First-principles data

r2SCAN run on LiNdGeO4 [Pbcn, No. 60] finished: specific heat cv at 298 K = 0.455 J/g·K
r2SCAN+U run on Mg6ZnMnO8 [P4/mmm] finished: specific heat cv at 298 K = 0.782 J/g·K